DFT results

[r²SCAN+rVV10] CrTi2Te6 (#12): resistivity–mean free path product along the worst axis = 89.6 ×10⁻¹⁶ Ω m²
[r²SCAN+U shifted to the HSE06 gap] CrV3(PO4)6 (R3): RI at 589 nm (polarization ⊥ c) = 2.68, n (E ∥ c, λ = 589 nm) = 2.52
[r²SCAN+U+rVV10 shifted to the HSE06 gap] Tl2CuMnBr5 (#36): absorption threshold for vertical transitions at α = 1 μm⁻¹ = 3.68 eV, computed excess of the optical onset over the energy gap = 0.78 eV, absorption threshold for vertical transitions at α = 10 μm⁻¹ = 4.37 eV, direct absorption coefficient at 589 nm = 0.00 per μm, ideal solar cell efficiency for a 0.5 μm thick absorber with direct absorption only = 0.6 %
[r²SCAN + SOC] C2H8N2 (#14): valence-band spin splitting Δ_v = 0.00 meV, linear-in-k valence-band spin-splitting parameter = 0.00 eV Å, spin splitting of the conduction band = 0.00 meV, conduction-band spin-splitting coefficient α = 0.00 eV Å
[r²SCAN] ScPdPtSn (#216): λ at the reflectance dip = 460 nm, R_min at the reflectivity dip = 33 %
[r²SCAN] NaIn(PO4)F (C2/c): volume per atom = 12.6 A^3/atom
[r²SCAN+rVV10] CsCuThSe3 (Cmcm): energy above the convex hull = 0.0 meV/atom, atomization energy per atom = 4.79 eV atom⁻¹, density = 6.11 g/cm3, ΔE_f with SOC = -1.561 eV atom⁻¹
[r²SCAN+U] Sr2YMoO6 (#12): average Bader volume of Sr = 16.8 Å^3, average Bader volume of Y = 11.9 Å^3, average Bader volume of Mo = 9.2 Å^3, average Bader volume of O = 14.2 Å^3